Calculated properties

Within PBE, WNb (space group R$\bar{3}$m, #166) is found to have a density of states N(E) averaged over approximately E$_F$ ± 0.2 eV of 1.155 states/eV per atom and an energy difference ΔE with respect to the Cmme phase of 460.1 meV atom⁻¹.